formula & symmetry & case & method & remark & result \\
\hline
ilmenite-type nickel titanate & - & F$_{O}$ defect, 1/24 substitution & r2SCAN & not the ground state & lattice constant a 5.032 Å; cell parameter along the c axis 13.77 Å; avg. dopant–NN distance (4 neighbors) 2.151 Å; volume change per atom 0.718 % \\
cobalt sulfarsenide (CoAsS) & #29 & Te$_{As}$ defect, 1/8 substitution & r2SCAN & - & lattice constant a 5.610 Å; b 5.612 Å; cell parameter along the c axis 5.606 Å; avg. dopant–NN distance (4 neighbors) 2.431 Å; volume change per atom 2.636 % \\
post-perovskite magnesium metagermanate & - & vanadium replacing germanium, 1/6 substitution & r2SCAN & - & lattice constant a 2.818 Å; b 9.330 Å; cell parameter along the c axis 6.954 Å; avg. dopant–NN distance (6 neighbors) 1.933 Å; volume change per atom 0.490 % \\
Ga$_7$AlP$_8$ & #8 & B$_{Ga}$ defect (site 2 of 7), dopant: B, 14.3% & HSE06 & - & lattice constant a 12.68 Å; b 3.752 Å; cell parameter along the c axis 13.14 Å; avg. dopant–NN distance (4 neighbors) 2.133 Å; volume change per atom -6.508 % \\
plutonium trihydride (PuH$_3$) & #194 & C$_{H}$ defect (9-fold site), dopant: C, 5.56% & PBEsol & not the ground state & lattice constant a 3.687 Å; cell parameter along the c axis 6.465 Å; avg. dopant–NN distance (9 neighbors) 2.314 Å; volume change per atom -0.463 % \\
Pt$_4$Zn$_3$Ga & #139 & - & r2SCAN & - & lattice constant a 4.021 Å; cell parameter along the c axis 14.12 Å; density 15.21 g/cc; average nearest-neighbor distance ⟨d$_{NN}$⟩ 2.666 Å; minimum atomic pair distance r$_{min}$ 2.661 Å \\
Ga$_8$P$_7$As & #42 & - & r2SCAN & - & lattice constant a 7.753 Å; b 15.49 Å; cell parameter along the c axis 10.95 Å \\
GaAl$_2$PAs$_2$ & #156 & S$_{P}$ defect (next to 1 Al and 3 Ga), 1/8 substitution & r2SCAN & - & lattice constant a 3.975 Å; cell parameter along the c axis 19.32 Å; avg. dopant–NN distance (4 neighbors) 2.480 Å; volume change per atom 0.047 % \\
KLiCrO$_4$ & #82 & - & r2SCAN & - & lattice constant a 5.537 Å; cell parameter along the c axis 7.938 Å \\
ZrMo$_2$VS$_8$ & #44 & - & r2SCAN+D3(BJ) & - & lattice constant a 3.268 Å; b 24.30 Å; cell parameter along the c axis 5.668 Å \\
La$_3$Ir$_2$ & #148 & - & PBEsol & - & lattice constant a 8.813 Å; cell parameter along the c axis 17.08 Å \\
Ga$_2$AlB$_3$As$_6$ & #1 & P$_{As}$ defect (site 5 of 6), 1/24 substitution & r2SCAN & - & lattice constant a 3.665 Å; b 7.450 Å; cell parameter along the c axis 8.242 Å; average distance from the dopant atom to the nearest neighboring atom 2.030 Å; volume change per atom -0.509 % \\